Crystal  Symmetry  System  Method  Remark  Result
Pd5Sn  C2/m  Pt substituting for Pd (site 3 of 3), 1 in 30  r2SCAN+SOC  -  density of electronic states g(E) within roughly 0.4 eV on either side of the Fermi level 0.737 states/eV per atom
MoCoP  Pnma  (100) surface, 11.5 Å film  r²SCAN  -  E_surf 3.1 J/m²
In6BiSb2Se3  C2/m, #12  -  HSE12s+SOC  doubtful: the cell and its end members may not have kept one structure  mixing energy relative to In2SbSe and In2BiSe in the P4/mmm structure 0.549 meV atom⁻¹
Mg14NbBi  P-6m2  neutral Mg vacancy (next to 12 Mg), 48-atom cell  OFR2  -  density of electronic states g(E) within roughly 0.4 eV on either side of the Fermi level 0.487 states/eV per atom
BaSrMg2Bi4 intermetallic  I4mm, #107  (100) surface, 4.6 Å thick film  SOGGA  -  electron affinity (EA) 3.8 eV
Pu2Ni2In intermetallic  P4/mbm, #127  (100) surface, 10.6 Å thick film  PBEsol  not the ground state; doubtful  E_surf 1.5 J/m²
Ag2HgGeTe4  I-4, #82  Cd atom occupying a Hg lattice site, substitution level 1/4  HSE06  doubtful: it includes the strain energy of another functional's geometry  substitution energy -0.6 eV
La5GeSi2  Fmmm  neutral La vacancy (14-fold site), 32-atom cell, from the pure elements  PBEsol  -  formation energy E_f 1.2 eV
RbTeS2  P1, #1  -  HSE06  -  bulk elastic modulus 12 GPa
WRh3 intermetallic  C2/m, #12  -  HSE06  -  density of electronic states g(E) within roughly 0.4 eV on either side of the Fermi level 0.483 states/eV per atom
Cu2HgSnTe4 (copper mercury tin telluride)  I-42m, #121  Sb atom occupying a Cu lattice site, substitution level 1/10  PBEsol  -  calculated energy gap between occupied and unoccupied states 0.000 eV
Pt5Ag3 intermetallic  Cm, #8  neutral O interstitial, 32-atom simulation cell  HSE06  -  density of electronic states g(E) within roughly 0.4 eV on either side of the Fermi level 0.506 states/eV per atom